Calculated properties

HfZrO4 (space group Pc, #7), scandium at the hafnium position complexed with strontium at the hafnium position (ScHf–SrHf), polar orthorhombic phase, Hf and Zr in alternate (001) planes, charge 0, spin 1/2, about C1 symmetry, nucleus: Sc with 7 O at 2.02 to 2.27 Å, part of the defect, 3.75 Å from the atom with the most spin by DD-PBE0 on HSE06 geometries (remark: not checked against measurements; a lower, rearranged state exists) -> quadrupole coupling eQVzz/h of ⁴⁵Sc 20.3 MHz
Ge on Ga's site with added H near the interface of Al2O3 on cation-terminated In0.5Ga0.5As(001), 3.6 Å into the In0.5Ga0.5As from interface 1, the upper cation-terminated (001) face of In0.5Ga0.5As against Al2O3 by DFT-HSE06 (remark: one site in one model) -> net spin moment (charge state +1) 1 μB, largest Hirshfeld spin of one atom, on As (charge state +1) 0.32 μB